amorphous SiO2 with 4.1 OH/nm², reaction Ru(chd)(CO)3 → Ru(chd)(CO)2* + CO (Ru(chd)(CO)3 = tricarbonyl(1,3-cyclohexadiene)ruthenium) at a full inhibitor layer of trimethoxy(propyl)silane (bound by Si(nPr)(OMe)3 + H* → SiC5H13O2* + CH4O; 2.8 per nm²), less one molecule per cell,, 1.45 nm² surface unit cell | HSE06-D3(BJ)//r2SCAN+rVV10 (remark: not checked against measurements; an unconfirmed saddle; one patch of a glass that a learned potential made; the slab has a lower form) | transition-state energy relative to the separated reactants: 0.96 eV | ETS − EIS, with the adsorbed state as initial state (IS): 1.72 eV | TS energy on the inhibited surface relative to that on the uninhibited surface, each at its best site: 0.17 eV
amorphous HfO2 with 6.7 OH per nm², reaction O-H* + Ru(tmm)(CO)3 → O-Ru(CO)3(tmm·H)* (Ru(tmm)(CO)3 = tricarbonyl(trimethylenemethane)ruthenium) at a full inhibitor layer of ethanol (bound by EtOH + OH* → C2H5O* + H2O; 5.9 per nm²), less one molecule per cell,, 1.19 nm² cell | optB88-vdW//r2SCAN+rVV10 (remark: not checked against measurements; from a constrained structure, not a true saddle; one patch of a glass that a learned potential made) | transition-state energy relative to the separated reactants: 1.54 eV | ETS − EIS, with the adsorbed state as initial state (IS): 2.35 eV | TS energy on the inhibited surface relative to that on the uninhibited surface, each at its best site: 1.28 eV
bare Ru(0001), reaction Hf(NEtMe)4 → C12H31HfN4* + H* (by C-H scission; Hf(NEtMe)4 = tetrakis(ethylmethylamido)hafnium) at a full inhibitor layer of bis(dimethylamino)dimethylsilane (bound by SiMe2(NMe2)2 → SiC6H17N2* + ½ H2; 1.9 per nm²), 1.57 nm² cell | optB88-vdW//r2SCAN+rVV10 (remark: not checked against measurements; the inhibitors move aside, over an unknown barrier) | transition-state energy relative to the separated reactants: 0.35 eV | ETS − EIS, with the adsorbed state as initial state (IS): 1.40 eV | TS energy on the inhibited surface relative to that on the uninhibited surface, each at its best site: 2.97 eV | ΔE, separated reactants → adsorbed products: -0.31 eV
bare Cu(111), reaction Ta(NMe2)5 → Ta(NMe2)4* + NMe2* (Ta(NMe2)5 = pentakis(dimethylamido)tantalum) at a full inhibitor layer of butanethiol (bound by BuSH → C4H9S* + ½ H2; 6.1 per nm²), 1.48 nm² cell | optB88-vdW//r2SCAN+rVV10 (remark: not checked against measurements; a higher saddle may lie on the way; a surface atom is drawn up, over an unknown barrier; from a constrained structure, not a true saddle) | transition-state energy relative to the separated reactants: 2.24 eV | ETS − EIS, with the adsorbed state as initial state (IS): 2.97 eV | TS energy on the inhibited surface relative to that on the uninhibited surface, each at its best site: 2.17 eV